DFT results

DFT-HSE06 predicts that interstitial F in a stack of amorphous HfO2 between TiN(001) electrodes with 5.2 extra O per nm² (separation of 2.5 Å from the electrode's top atomic plane facing interface 1, areal concentration 8.6×10¹³ cm⁻²) (remark: one site in one model) has a number of electrons donated to the metal gate by the defect, Bader partitioning of -0.56 and a Q_Bader(F) of -0.81 e. DFT-r2SCAN gives an O vacancy in a stack of orthorhombic Hf0.5Zr0.5O2 between TiN(111) electrodes (1.4 Å from the electrode's outer plane at interface 2, at a site bonded to 2 Hf + 3 Ti, 6.3×10¹³ per cm²) (remark: one site in one model) a number of electrons donated to the metal gate by the defect, Bader partitioning of 0.71 and a minimum distance across the vacancy between its Hf and Ti neighbors of 3.02 Å. DFT-r2SCAN gives Al_Hf in the TaN(001)/m-HfO2(001)/TaN(001) stack (in m-HfO2, 8.8 Å from the outermost atomic plane of the electrode at interface 2, coordinated by 7 O, 7.5×10¹³ cm⁻²) (remark: one site in one model; another charge is nearly as low) a number of electrons donated to the metal gate by the defect, Bader partitioning of 0.06, a Q_Bader(Al) of 2.59 e and a nearest-neighbor distance of the Al atom, to O of 1.85 Å.